Calculated properties

SnTlNaBr<sub>6</sub> (space group P-31c, No. 163) by r²SCAN+rVV10 => valence-band hole effective mass within the ab plane 1.8 mₑ, hole effective mass along [001] 0.74 mₑ
Pd<sub>2</sub>FeV (space group P4/mmm, No. 123) by r2SCAN meta-GGA => ε″ (interband, 0.5 eV) 39, ε″ (interband, 0.75 eV) 47, ε″ (interband, 1 eV) 41, ε″ (interband, 1.25 eV) 39, ε″ (interband, 1.5 eV) 44, ε″ (interband, 2 eV) 38
Au<sub>2</sub>Ag<sub>3</sub>Cu<sub>2</sub> (space group Cmmm, No. 65) by r2SCAN meta-GGA => cell volume per atom 15.8 Å³/atom
Pt3Sn2Ge2 (space group C2/m) by r2SCAN meta-GGA => real part of the relative permittivity at 633 nm -3.5, Im(ε) at 633 nm 18
GaZn<sub>2</sub>Fe<sub>5</sub> (space group I4/mmm, No. 139) by r2SCAN meta-GGA => ε″ (interband, 0.5 eV) 81, ε″ (interband, 0.75 eV) 76, ε″ (interband, 1 eV) 50, ε″ (interband, 1.25 eV) 29, ε″ (interband, 1.5 eV) 20, ε″ (interband, 2 eV) 19
Mn<sub>12</sub>Er<sub>2</sub>P<sub>7</sub> (space group P-6, No. 174) by r2SCAN meta-GGA => cell volume per atom 13.9 Å³/atom
FeTaGe (space group Pnma, No. 62) by r2SCAN meta-GGA => partial DOS of Ta 5d states at E<sub>F</sub> per eV and Ta atom 0.54, partial DOS of Fe 3d states at E<sub>F</sub> per eV and Fe atom 0.63, partial DOS of Ge 4s states at E<sub>F</sub> per eV and Ge atom 0.010, partial DOS of Ge 4p states at E<sub>F</sub> per eV and Ge atom 0.086
Al<sub>2</sub>AgPd (space group P4/mmm, No. 123) by r2SCAN meta-GGA => absorption cross section per unit volume of a small sphere in water from 400 to 700 nm 16 μm²/μm³, absorption cross section per unit volume of a small sphere in water from 700 to 1350 nm 6.9 μm²/μm³
MoV<sub>2</sub>Si<sub>6</sub> (space group C222, No. 21) by r2SCAN meta-GGA => ⟨V<sub>Bader</sub>⟩(V) 9.7 Å^3, ⟨V<sub>Bader</sub>⟩(Mo) 14.3 Å^3, ⟨V<sub>Bader</sub>⟩(Si) 13.6 Å^3
RuCoLa<sub>2</sub> (space group P2<sub>1</sub>/m, No. 11) by r2SCAN meta-GGA => ρλ along the worst axis 69.3 ×10⁻¹⁶ Ω m²
ScTaAg (space group P4/nmm) by r2SCAN meta-GGA => cell volume per atom 19.3 Å³/atom
Zn<sub>6</sub>ZrMg<sub>2</sub> (space group P6/mmm, No. 191) by r2SCAN meta-GGA => ε″ (interband, 0.5 eV) 89, ε″ (interband, 0.75 eV) 54, ε″ (interband, 1 eV) 46, ε″ (interband, 1.25 eV) 35, ε″ (interband, 1.5 eV) 27, ε″ (interband, 2 eV) 18
CuRuCa (space group Imma, No. 74) by r2SCAN meta-GGA => 4d-projected electron count per Ru site in the occupied bands 7.7, occupied Ru 4d band center relative to the Fermi level -2.15 eV, 3d-projected electron count per Cu site in the occupied bands 9.8, occupied Cu 3d band center relative to the Fermi level -2.98 eV
Al<sub>2</sub>Ga<sub>4</sub>Ca (space group Cmcm, No. 63) by r2SCAN meta-GGA => average Bader charge of Ca 1.37 e, average Bader charge of Ga -0.94 e, average Bader charge of Al 1.20 e
CaSr<sub>2</sub>P<sub>4</sub> (space group Fdd2, No. 43) by r²SCAN+rVV10 => stiffness matrix element C<sub>11</sub> 96.5 GPa, stiffness matrix element C<sub>12</sub> 26.7 GPa, stiffness matrix element C<sub>13</sub> 28.9 GPa, stiffness matrix element C<sub>22</sub> 73.3 GPa, stiffness matrix element C<sub>23</sub> 36.2 GPa, stiffness matrix element C<sub>33</sub> 94.2 GPa
CoMnTi<sub>2</sub> (space group Fm-3m, No. 225) by r2SCAN meta-GGA => total magnetic moment per atom 0.00 μB per atom